{"formula": "SrBi3", "case": "(111) film, about 12 Å thick, with Tl for the outermost Bi", "xc": "PBEsol", "electron work function [eV]": 3.22}